DFT results

Compound, System, Method, Result
reactant complex of the gas-phase protolysis Rh(C2H4)2Cp + HCl → Rh(C2H4)2Cl + CpH, total electron spin 0, ωB97X-D3(BJ), "S − ΣS(free reactants) at 298 K, 1 bar -142.9 J/(mol K); sum of Hirshfeld atomic charges Σq over the fragment from reactant 1 0.06 e"
the product complex of the gas-phase abstraction RhCl(PF3)2 + SiH3 → Rh(PF3)2 + SiH3Cl, doublet, ωB97X-D3(BJ), "S − ΣS(free reactants) at 298 K, 1 bar -136.8 J/(mol K); Rh–Si distance for the extra bond between the two reactants 2.34 Å; bond order (Mayer) of the additional Rh···Si bonding interaction between the reactants 0.62; d(Rh–H) of the shorter extra bond linking the two reactants 1.87 Å; Mayer bond order of the shorter additional Rh-H bond between the two reactants 0.27; Rh–H bond length for the longer additional bond between the two reactants 1.90 Å"
pre-abstraction complex for RuF5 + H → RuF4 + HF (gas phase), quintet, ωB97X-D3(BJ) (ωB97X-V for some structures), "S − ΣS(free reactants) at 298 K, 1 bar -102.6 J/(mol K)"
post-reaction complex for the gas-phase ligand metathesis RhF6 + AlH3 → RhHF5 + AlH2F, spin multiplicity 4, ωB97X-D3(BJ), "S − ΣS(free reactants) at 298 K, 1 bar -109.0 J/(mol K); d(F–Al) of the shorter extra bond linking the two reactants 1.75 Å; Mayer bond order of the shorter additional F-Al bond between the two reactants 0.72; F–Al bond length for the longer additional bond between the two reactants 1.88 Å; MBO(F–Al) for the longer additional inter-reactant bond 0.50; sum of Hirshfeld atomic charges Σq over the fragment from reactant 1 -0.46 e"